Computed values

According to LAK on r²SCAN geometries, an O atom (neighbours Ga at 1.96 Å (which has 5 O), In at 2.07 Å (5 O), In at 2.08 Å (4 O); 3.39 Å from the defect) at an O vacancy (charge +1; the missing O was bonded to 2 In and 1 Ga; nearest metals In at 1.9 Å, In at 2.0 Å, Ga at 2.1 Å, Ga at 2.9 Å and In at 3.5 Å) in InGaZnO4 in a low-density amorphous state at 5.24 g/cm³ (remark: a learned potential made the glass; this form is never the stable one in HSE06) has a s-orbital spin population in the atom's PAW sphere of 0.007 electrons and a p-orbital spin population in the atom's PAW sphere of 0.061 electrons.